First-principles data

Compound  Space group  System  Theory  Result  lab value
SrBr (strontium bromide)  Ibam, no. 72  -  DFT (r2SCAN)  total magnetic moment per atom 0.00 μB per atom  -
Na2Ga2O3  C2/m  -  hybrid DFT (HSE06)  computed bandgap energy 3.70 eV  -
CsRbPa$_{2}$S$_{6}$ (cesium rubidium protactinium sulfide)  P2$_{1}$/m, no. 11  -  hybrid DFT (HSE06)  computed minimum direct band gap 2.78 eV  -
Bi$_{2}$O$_{2}$S  Pnnm, no. 58  -  optB86b-vdW  formation energy per atom -1.09 eV per atom  -
KScS2  R-3m  -  r2SCAN+rVV10  elastic shear modulus 36 GPa; E-modulus 89 GPa  -
ZnMnCr2O6  R3  -  DFT-PBE  calculated density 5.39 g cm⁻³; signed distance to the hull of all other phases (positive above) 49 meV per atom; cohesion energy 4.96 eV per atom  -
NaVN2  I-42d  -  DFT (r2SCAN)  average volume per atom 13.4 A^3/atom  -
AgInSe$_{2}$ (silver indium selenide)  Ibam, no. 72  -  r2SCAN+rVV10  total magnetic moment per atom 0.00 μB per atom  -
K3CuF6  P21/c  -  DFT (r2SCAN)  calculated density 3.07 g cm⁻³; signed distance to the hull of all other phases (positive above) -28 meV per atom; cohesion energy 3.74 eV per atom  -
NaMgVO4  Cmcm  -  DFT (r2SCAN)  calculated density 3.25 g cm⁻³; signed distance to the hull of all other phases (positive above) 6 meV per atom; cohesion energy 5.35 eV per atom  -
SrNi3Pd2Sb3  Cmcm  -  DFT (r2SCAN)  total magnetic moment per atom 0.00 μB per atom  -
CsCl-type RbCl  -  -  r2SCAN0  total magnetic moment per atom 0.00 μB per atom  -
VMn$_{2}$B$_{3}$ (vanadium manganese boride)  C2/c, no. 15  -  DFT (r2SCAN)  maximum local magnetic moment 2.32 Bohr magnetons; net magnetization 0.97 T; abs(P(E$_{F}$)) 39 %; energy of the lowest non-ferromagnetic order relative to the ferromagnetic state 11.6 meV per magnetic atom  -
CoBr2  I-42d  -  r2SCAN+U+rVV10  calculated density 4.24 g cm⁻³; signed distance to the hull of all other phases (positive above) 49 meV per atom  CoBr2 (hexagonal, P-3m1): density = 4.909 g/cm³ (298 K)
Ti3Re3Si2B  P-62m  -  DFT (r2SCAN)  calculated density 10.61 g cm⁻³; signed distance to the hull of all other phases (positive above) 1 meV per atom; cohesion energy 6.58 eV per atom; D(E$_{F}$) 0.53 per eV per atom  -
YTi$_{2}$Si$_{2}$ (yttrium titanium silicide)  I4/mmm, no. 139  -  DFT-PBE  formation energy per atom -0.70 eV per atom  -
Li4NbSe2Cl3  P-6m2  -  HSE06+D3  average volume per atom 15.9 A^3/atom  -
NiB$_{3}$P$_{5}$  Pmma, no. 51  -  DFT-PBE  average volume per atom 12.6 A^3/atom  -
LiAl(OH)$_{4}$  Pm, no. 6  -  r2SCAN+rVV10  average volume per atom 7.0 A^3/atom  -
W$_{2}$MoO$_{2}$Br$_{11}$  P1, no. 1  -  r2SCAN+rVV10  average volume per atom 28.8 A^3/atom  -
AuTeBr$_{7}$  P$\bar{1}$, no. 2  -  r2SCAN+rVV10  formation energy per atom -0.28 eV per atom  -
CoBeSi  Cmcm  -  DFT (r2SCAN)  maximum local magnetic moment 0.80 Bohr magnetons; net magnetization 0.07 T; abs(P(E$_{F}$)) 70 %; energy of the lowest non-ferromagnetic order relative to the ferromagnetic state -15.3 meV per magnetic atom  -
alpha-quartz GeO$_{2}$  -  -  DFT (r2SCAN)  total magnetic moment per atom 0.00 μB per atom  -
TeI$_{6}$  P2$_{1}$/m, no. 11  -  hybrid DFT (HSE06)  computed bandgap energy 1.40 eV  -
AgNiF3  Pmn21  -  r2SCAN+U  total magnetic moment per atom 0.00 μB per atom  -
Sc-Ni-Cu-Ga compound ScNiCuGa  F$\bar{4}$3m, no. 216  -  DFT-PBE  formation energy per atom -0.46 eV per atom  -
CrAsTe$_{3}$  P2$_{1}$/m, no. 11  -  r2SCAN+rVV10  maximum local magnetic moment 3.22 Bohr magnetons; net magnetization 0.00 T; energy of the lowest non-ferromagnetic order relative to the ferromagnetic state -1 meV per magnetic atom  -
NaAgMnCl$_{4}$ (sodium silver manganese chloride)  P2/m, no. 10  -  r2SCAN+U+rVV10  average volume per atom 23.4 A^3/atom  -
ZrCuSiAs-type LaMnAsO  P4/nmm  -  hybrid DFT (HSE06)  computed minimum direct band gap 1.77 eV  band gap = 1.1 eV (ZrCuSiAs type, approximate value)
CaLu$_{2}$O$_{4}$ (calcium lutetium oxide)  Fd$\bar{3}$m, no. 227  gap: HSE06, wavelength: 589, thickness: 500  r2SCAN with independent particles and HSE06's gap, at 589 nm  sub-direct-gap refractive index n(589 nm) 1.89; birefringence at 589 nm (if below the direct band gap) 0.000  -
Pb2SiO4  C2  -  r2SCAN+rVV10  computed bandgap energy 3.29 eV  -
La$_{4}$Cu$_{3}$ReO$_{12}$ (lanthanum copper rhenium oxide)  R3m, no. 160  -  DFT (r2SCAN)  calculated density 6.14 g cm⁻³; signed distance to the hull of all other phases (positive above) 97 meV per atom; cohesion energy 5.87 eV per atom  -